PET-MAD (a learned potential) gives B hopping along Si³⁺-Ge(for Si³⁺)-O in amorphous SiO2 with an oxygen vacancy (entry 6: Si-Si 2.32 Å, Si-O-Si 155°) at -1.0% strain an energy change in the hop of -0.726 eV and a migration barrier of 1.31 eV.